Task: estimate the DFT-LDA result for a (100) film of Sc4GeS3 (about 8 Å thick).
Answer: workfunction 3.47 eV

Task: estimate the MS-B86bl result for a (110) film of Ca2YZn3 (about 8 Å thick).
Answer: workfunction 3.15 eV

Q: What does mTASK give for a (110)-oriented YAgCuIn surface [F-43m] (t_film = 9.5 Å)?
A: The workfunction is 3.21 eV.

Q: What does DFT (PBEsol) give for the (110) surface of Mg5Ga4Al4 [I4/m] (7.7 Å film)?
A: The workfunction is 3.82 eV.

Task: estimate the HISS result for a (110)-oriented Ti2TaMn surface [P4/mmm] (t_film = 16.8 Å).
Answer: workfunction 4.39 eV

Q: What does r2SCAN meta-GGA give for the (100) surface of YFeCrSi2 [I-4m2] (7.7 Å film) (remark: doubtful)?
A: The workfunction is 4.08 eV.

Q: What does HSE06 hybrid DFT give for a (010)-oriented BaSi2 surface [C2/m] (t_film = 10.4 Å)?
A: The workfunction is 3.27 eV.

Q: What does HSE12s+SOC give for a (110)-oriented Ta3Ru2Al surface [P4/mmm] (t_film = 8.4 Å)?
A: The workfunction is 4.57 eV.